First-principles data

We ran r²SCAN-D4/SMD//B3LYP-D4 on the aqueous-phase H₂O₂/HCl oxidation of the Si–Si bond in a SiH₂(SiH₃)-SiH₃ cluster representing silicon (1 mol dm⁻³ preassociated etchant, 3 further water molecules treated explicitly, oxidation in one elementary step) (remark: this method missed its lab check) and found that its TS free energy vs. isolated reactants (2 new Si-O bonds, Si-Si and O-O cleaved, 2 H transfers) at 25 °C is 100.6 kJ mol⁻¹. When gaseous BMe3(thf)⁺ (doublet, cation of: trimethyl(tetrahydrofuran)boron) is calculated with ωB97X-D3(BJ), the minimum center–ligand bond length r(B–C) is 1.571 Å, the maximum B–C distance (central atom to ligand) is 2.183 Å, the B-O internuclear distance is 1.486 Å, the narrowest C–B–C angle is 98 degrees, the maximum C-B-C angle is 125 degrees and the minimum bond angle θ(C–B–O) is 98 degrees. We ran r²SCAN ΔSCF on r²SCAN+rVV10 geometries on an O atom (in C2H6GaO; bonded to H and Ga, and to Hf of the surface) of the adsorbed product of the step O-GaEt2* + H2O → O-GaEt(OH)* + C2H6 (earlier: GaEt3 binds at O-H and loses Et as C2H6) on (-111)-oriented monoclinic HfO₂ after surface hydroxylation (2.3 × 10¹⁴ terminal and 2.3 × 10¹⁴ bridging OH groups/cm²) (θ = 0.76 nm⁻²) (remark: its lab check passed, but had no case like this; the product may have lower forms) and found that its O 1s core-level binding energy (CLBE, from the surface's pre-adsorption vacuum level, aligned to one measured peak) is 537.18 eV, its oxygen 1s core-electron binding energy shift (ΔCEBE) from the same level in the substrate is 1.98 eV, its initial-state component of the O 1s binding energy shift with respect to the substrate line is 0.79 eV and its ΔBE_final(O 1s) vs. substrate peak is 1.19 eV. We ran r2SCAN on an O atom (bonded to 3 In and 1 Zn; to 2 In and 2 Zn without the defect; 2.67 Å from the defect) at interstitial H (charge -1; as H on metal; nearest metals Zn at 1.6 Å, Zn at 2.2 Å, Zn at 2.7 Å, In at 2.8 Å and Zn at 3.0 Å) in amorphous oxide of In and Zn in the atomic ratio 2:1 (remark: not checked against measurements; a learned potential made the glass; usually not the lowest form at this charge; includes a lasting rearrangement of the glass; without the cell's charged background, about 0.2 eV higher per unit of positive charge; with the core hole its sign may differ) and found that its O 1s binding energy shift without final-state effects, relative to the O average in the defect-free film is -0.14 eV and its O 1s BE shift (initial state only, same atom, defective minus pristine) is -0.26 eV. When the etch step (*NH)2(*O)Si(OH) + HF(g) + H2O(g) → (*NH)2(*O)SiF + H2O(g) + H2O(g) (HF replacing OH, with H2O as the proton's relay) on a-Si₂N₂O slab carrying 1.7 NH₂, 3.4 OH and 3.4 NH per nm² of surface (fourfold-coordinated Si, initially 1.62/1.66 Å from its O neighbors and 1.70/1.73 Å from its N neighbors, 1.62 Å bond dissociates, 1.18 nm² simulation cell) is calculated with HSE06-D3(BJ)//r²SCAN+rVV10 (remark: not checked against measurements; its edge-sharing tetrahedra may be unusually reactive; one patch of a glass that a learned potential made; one site of one small amorphous model; the surface is metastable, as it has a lower form), the E_rxn (non-interacting products minus non-interacting reactants) is -0.24 eV, the final-state energy relative to the separated reactants (products still adsorbed) is -0.95 eV and the desorption energy E_des of both gas-phase products is 0.71 eV. When ZrO₂:Ce (Pca2₁, Ce on 12.5% of cation sites) (-2% biaxially strained (001) film, disorder represented by a single Zr₂₈Ce₄O₆₄ SQS, concerted polarization flip, polar and spacer layers exchanging roles) is calculated with r2SCAN (remark: the same calculation in r2SCAN+rVV10 missed its lab check; real films switch at far lower fields), the intrinsic coercive field from the maximum slope of the switching path, forward is 6.9 MV/cm and the theoretical intrinsic coercivity from the steepest slope of the polarization-reversal path, backward is 5.8 MV/cm. When an O atom (neighbours Ga at 1.82 Å (which has 4 O), In at 2.07 Å (6 O), In at 2.19 Å (5 O)) in amorphous oxide of In and Ga in the atomic ratio 2:1 (defect-free, quenched sample 4, rearranged to a lower-energy structure, broadened by 1 eV, energy axis aligned to the experimental ZnO peak) is calculated with LAK with a full core hole on r²SCAN geometries (remark: such values missed their lab check; a learned potential made the glass), the O K-edge absorption onset at a cross section of 0.25 Mb is 532.05 eV, the intensity-weighted mean energy of the O K-edge absorption (528–548 eV) is 538.46 eV, the O K-edge XANES peak energy (peak 1 of 4) is 533.5 eV, the O K-edge XAS peak position (peak 2 of 4) is 536.0 eV, the hν at O K-edge XAS peak 3 of 4 is 538.7 eV and the position of the 4th of 4 absorption peaks at the O K edge is 543.9 eV. When an O dangling bond (backed by one Si) with added F near the interface of SiO2 on Si(001) (4.0 Å into the amorphous SiO2 from interface 1) is calculated with r2SCAN (remark: one site in one model; a lower structure may be missing; the passivant doesn't stay bonded at the defect; the defect moves or rebonds away from this site; the same calculation in HSE06 missed its lab check), the (-1/-2) charge transition level above the Si VBM is 0.26 eV. We ran PBEsol on the band of the antisymmetric Al-O stretch of OH bonded to Al (mixed with the bend of OH bonded to Si; one mode per cell) at the reacting site before the step Al-O-H* + Hf(NMe2)4 → Al-O-Hf(NMe2)3* + HNMe2 (earlier: AlMe3 monomer binds at O-H and loses Me as CH4, then H2O replaces the grafted group's Me with OH, releasing CH4 (twice)) on α-cristobalite SiO2(101) with 4.9 single silanols per nm² (1.6 nm² cell) (remark: not checked against measurements; rough, from few k-points) and found that its in-plane IR intensity per cell (x + y) is 110 km/mol. When polar orthorhombic (Pca21) Hf0.5Zr0.5O2 with Si on 3.12% of the cation sites and uncompensated vacancies on 3.12% of the O sites (stress-free, one quasi-random Zr16Hf15SiO62 cell, uniform polarization reversal with oxygen crossing the cation planes, through Pbcm) is calculated with HSE06 on r²SCAN+rVV10 geometries (remark: not checked against measurements), the energy barrier to polarisation reversal, ΔEb is 165.5 meV per formula unit. When an O vacancy near the interface of amorphous Hf0.5Zr0.5O2 on amorphous SiO2 (0.3 Å into the amorphous Hf0.5Zr0.5O2 from interface 1, total charge 0, reaction: the O vacancy + H2 → 2 H on its cations) is calculated with RPBE (remark: one path at one site in one model; the H2 is bound to the site; not checked against measurements), the reverse reaction barrier is 1.10 eV. We ran r²SCAN with HSE06 band edges on Co on B's site in Al7BN8 (Cm) (an ordered alloy) (remark: less sure for a partly filled d or f shell; the host's gap may be too narrow; this method missed its lab check) and found that its (+1/0) donor level above the valence band is 0.89 eV, its (+1/0) donor level below the conduction band is 4.20 eV, its (0/−1) acceptor level above the valence band is 2.04 eV and its (0/−1) acceptor level below the conduction band is 3.04 eV. We ran LC-ωPBE on an As dangling bond (back-bonded to two Ga) near the Al₂O₃/As-terminated GaAs(001) interface (0.7 Å into the GaAs from interface 1, the upper As-terminated (001) face of GaAs against Al2O3, total charge 0, reaction: among the atoms of As• + NH3, a step that breaks As-As, Al-N and N-H and forms As-N, As-H and Al-N) (remark: one path at one site in one model; the dangling bond's spin starts on another atom; not checked against measurements) and found that its reaction energy (negative = exothermic) is 0.77 eV. When the recoil ejection of W from the surface of initially bare W(110), then modified (added F: 4.7 per nm²) (kick along the outward normal to the W atom, which has 10 W-W and 1 W-F bonds to the surface and lies 1.59 Å below the highest atom, 0.85 nm² cell at 0 K) is calculated with r²SCAN+rVV10 on r²SCAN geometries (remark: the same calculation in r2SCAN missed its lab check on differences between elements' cohesive energies; the free atom's calculated spin isn't the real one's), the energy cost of removing a neutral tungsten atom with all atomic positions fixed is 9.89 eV. We ran PBEsol on H diffusion along the coincidence interface of Ru(0001) with Al-terminated α-Al2O3(0001) (lattices matched 3:1 by surface cells, in-plane rotation 30°, Al₂O₃ lattice strained to fit by -1.6% and -1.6%) (remark: the same calculation in r2SCAN missed its lab check; an idealized interface; the cell's two interfaces act on each other across the thin layer) and found that its ΔE_sub of H relative to the most stable H state there is 1.04 eV. When a Cl atom (no bond to the surface; accepting 3 H bonds from O) of reacted HCl (split into Cl (with no bond to the surface) and H (on O)) on hydroxylated α-Al2O3(0001), with 5.1 terminal OH and 5.1 bridging OH per nm² (coverage 0.73 per nm²) is calculated with r²SCAN ΔSCF on r²SCAN+rVV10 geometries (remark: its lab check passed, but had no case like this; other products may be lower), the Cl 2p3/2 core-level binding energy (CLBE, from the surface's pre-adsorption vacuum level, aligned to one measured peak) is 204.38 eV. When Tc on Al's site in wurtzite AlN (P63mc) (charge -1, spin 5/2, about C3v symmetry, nucleus: Al with 4 N at 1.89 Å, 5.05 Å from the atom with the most spin) is calculated with r²SCAN on HSE06 geometries, the ²⁷Al CQ is 0.79 MHz and the integrated spin magnetization in the atom's Voronoi volume is 0.006 electrons. We ran binary-encounter-Bethe (BEB) theory on G0W0 levels//ωB97X-D3(BJ) on gaseous Cu(CO)3 (name: tricarbonylcopper) (remark: not checked against measurements) and found that its electron-impact total ionization cross section (TICS) at 8 eV is 0.437 Å², its electron-impact total ionization cross section (TICS) at 10 eV is 0.808 Å², its electron-impact total ionization cross section (TICS) at 12 eV is 1.23 Å², its electron-impact total ionization cross section (TICS) at 15 eV is 1.93 Å², its electron-impact total ionization cross section (TICS) at 20 eV is 3.89 Å² and its electron-impact total ionization cross section (TICS) at 30 eV is 7.53 Å². We ran r2SCAN on F bound to the Ru vacancy in O2 Ru1 (P4₂/mnm, tetragonal) (V_Ru-trapped F, 2 Ru/2 O coordination, host O relaxed away from lattice sites, V_Ru formation counted, F delivered by HF with H₂ evolved, pure Ru reference) (remark: not checked against measurements; run without spin, though r2SCAN would give the crystal moments) and found that its energy of solution ΔE_sol (ZPE not included) is 6.22 eV and its E_sol (with ZPE) is 6.17 eV. When a surface O atom (bonded to 4 Mg, and to Si of the adsorbate; 0.7 Å above the adsorbate-free surface's top heavy atom) beside the adsorbed product of the step Si2Cl6 → SiCl3* + SiCl3* (SiCl3 = trichlorosilyl) on clean MgO(100) slab (θ = 0.71 nm⁻²) is calculated with HSE06 ΔSCF on r²SCAN+rVV10 geometries (remark: its lab check passed, but had no case like this; the product may have lower forms), the O 1s core-level binding energy (CLBE, from the surface's pre-adsorption vacuum level, aligned to one measured peak) is 536.36 eV and the oxygen 1s core-electron binding energy shift (ΔCEBE) from the same level in the substrate is 2.66 eV. When a Ca dopant on a Sn site in rutile SnO₂ (P4₂/mnm, tetragonal) (total magnetization (μB): 3 for q = +1, 2 for q = 0) is calculated with DD-r²SCAN (remark: the spin is unsure), the (+1/0) donor level above the valence band is 0.93 eV and the (+1/0) donor level below the conduction band is 3.05 eV. We ran PBEsol on Hf₀.₅Zr₀.₅O₂ in the tetragonal P42/nmc phase with 6.25% yttrium and 6.25% phosphorus substitution on the cation sublattice (0 GPa, Hf₁₄Zr₁₄Y₂P₂O₆₄ quasirandom supercell, single configuration) (remark: the same calculation in r2SCAN+rVV10 missed its lab check; the tetragonal cell is distorted, and is tetragonal only on average) and found that its total energy difference with respect to the polar Pca2_1 polymorph is -94.1 meV per formula unit. When a surface Si atom (bonded to 2 Si and Ge, and to Cl of the adsorbate; 0.7 Å below the adsorbate-free surface's top heavy atom) beside intact adsorbed HfCl4 on Si₀.₅Ge₀.₅(100)-p(2×2) (clean, asymmetric-dimer model) (θ = 0.82 nm⁻²) is calculated with r²SCAN ΔSCF on r²SCAN+rVV10 geometries (remark: its lab check passed, but had no case like this; one random arrangement of the alloy), the Si 2p3/2 core-level binding energy (CLBE, from the surface's pre-adsorption vacuum level, aligned to one measured peak) is 104.88 eV, the silicon 2p3/2 core-electron binding energy shift (ΔCEBE) from the same level in the substrate is 0.67 eV, the initial-state component of the Si 2p3/2 binding energy shift with respect to the substrate line is 0.58 eV and the ΔBE_final(Si 2p3/2) vs. substrate peak is 0.09 eV. When an O atom (bonded to 1 H at 0.96 Å, 1 In at 2.14 Å and 1 Zn at 2.26 Å; bonded to the added H; 4.7 Å into the amorphous InGaZnO4 from the interface) at C on O's site with added H (charge +5; 2.7 Å into the amorphous InGaZnO4 from the interface) in a stack of amorphous Al₂O₃ film on amorphous InGaZnO₄ is calculated with PBEsol ΔSCF on HSE06 geometries (remark: atoms' shifts narrowly missed their lab check; one small model of the interface; includes a wider rearrangement of the stack; atoms move off their sites), the O 1s XPS peak shift toward higher binding energy from the average position inside the amorphous InGaZnO₄ before the defect is introduced is 1.61 eV, the ΔE_init(O 1s) relative to the mean binding energy inside defect-free a-InGaZnO₄ is 0.93 eV and the O 1s binding energy shift arising from final-state effects, relative to the average line inside the amorphous InGaZnO₄ in the absence of the defect is 0.68 eV.